{"formula": "Al4CuRu", "sg": "P21/m", "case": "-3% uniaxial strain along [001]", "xc": "PBEsol", "remark": "doubtful", "uniaxial stress (tension positive) [GPa]": -3.482}
{"formula": "Hf3GeO8", "sg": "Cmmm", "case": "at 6 GPa", "xc": "HSE06@PBE", "computed band gap [eV]": 2.95}